Simulation summary

Formula & Symmetry & Functional & E(VB) − E(VB−1) [eV] \\
\hline
C24H32N2O4 & P-1 & r2SCAN+rVV10 & 0.38 \\
α-formamidinium tin iodide & Amm2 & DFT-r2SCAN & 1.27 \\